| Compound | Case | Functional | Remark | Formation energy of the added H (relative to H2 at 0 K, uncorrected) [eV] |
|---|---|---|---|---|
| a shorted capacitor of polar (Pca21) Hf0.5Zr0.5O2 (111) between Ru(0001) electrodes | 6 cation planes thick, ordered alloy, hcp Ru strained to fit the film, abrupt single-domain model, polarization counted from cubic fluorite, polarized from bottom to top, with one added H atom just above cation plane 1 from the bottom (by its place in the cubic fluorite), one per 45 Å², neutral cell | PBEsol with a finer k-mesh on r²SCAN+rVV10 geometries | not checked against measurements | 0.41 |